First-principles data

Q: What does HSE06 give for BaCa₂MgO₈SiSn (No. 143) (remark: doubtful)?
A: The hole effective mass (harmonic mean over directions) is 3.072 m0.

Task: estimate the MS0 result for the (110) surface of In₂SSn (No. 122) (d_slab = 4.4 Å).
Answer: VBM depth below vacuum 4.84 eV

Task: estimate the LDA result for the (110) surface of Cu₂O₃ (No. 43) (d_slab = 14.9 Å).
Answer: E_vac − E_CBM 7.40 eV

Task: estimate the r²SCAN+D3(BJ) result for sulfur at the oxygen position (S_{O}) in OPScSr (No. 26) (1-in-8 replacement).
Answer: calculated largest energy gap near the Fermi level 1.439 eV and calculated energy of the lowest unoccupied state relative to the highest occupied state 1.439 eV

Task: estimate the HSE06 result for a (010) thin film of Rh₂Ti (thickness ~12 Å, Ta replacing the outermost Ti atoms).
Answer: work function Φ 4.88 eV

Q: What does PBEsol give for CdPb₄S₃Se₂ (No. 107) (remark: doubtful: the gap is so narrow that the bands may be crossed or inverted)?
A: The calculated smallest direct gap is 0.389 eV.

Task: estimate the HSE06 result for germanium at the aluminum position (Ge_{Al}) (site 1 of 4) in Al₆As₅Sb (No. 25) (1-in-12 replacement).
Answer: substitutional energy 1.94 eV

Task: estimate the MS0 result for Ca₂ClGe₂Hf₂O₉ (No. 1) (distant dopant pair).
Answer: calculated largest energy gap near the Fermi level 2.374 eV and calculated energy of the lowest unoccupied state relative to the highest occupied state 2.374 eV